DFT results

Within r²SCAN+rVV10, Ti2Se2S (space group R-3m) is found to have a shortest Ti–S bond length of 2.46 Å and a shortest Ti–Se bond length of 2.55 Å.
In4Sn3O12 (space group P1) was studied in DFT (r2SCAN), where its shortest Sn–O bond length equals 2.02 Å and its shortest In–O bond length equals 2.09 Å.
Within DFT (r2SCAN), ThPtIn (space group P-62m) is found to have a shortest Pt–In bond length of 2.81 Å and a shortest Th–Pt bond length of 3.10 Å.
rhombohedral Bi2Se3 (space group R-3m) was studied in r²SCAN+rVV10, where its shortest Bi–Se bond length equals 2.85 Å.
ordered Bi2Te1.5Se1.5 (space group Cm) was studied in r²SCAN+rVV10, where its shortest Bi–Se bond length equals 2.85 Å and its shortest Bi–Te bond length equals 3.03 Å.
InGeTe3 (space group R-3) was studied in r²SCAN+rVV10, where its nearest-neighbour Ge–Ge distance equals 2.41 Å, its shortest Ge–Te bond length equals 2.58 Å and its shortest In–Te bond length equals 3.01 Å.
Within r²SCAN+rVV10, BaAg2SiSe4 (space group I-42m) is found to have a shortest Si–Se bond length of 2.27 Å, a shortest Ag–Se bond length of 2.69 Å and a shortest Ba–Se bond length of 3.36 Å.
Sr6Nb2O11 (space group P1) was studied in DFT (r2SCAN), where its shortest Nb–O bond length equals 1.87 Å and its shortest Sr–O bond length equals 2.40 Å.